DFT results

crystal & space group & method & mean Bader basin volume (Cu) [Å³] & mean Bader basin volume (Au) [Å³] & mean Bader basin volume (Al) [Å³] & mean Bader basin volume (Te) [Å³] \\
\hline
CuAuAl$_2$Te$_4$ & I-4, #82 & r2SCAN+rVV10 & 16.9 & 28.6 & 8.7 & 40.8 \\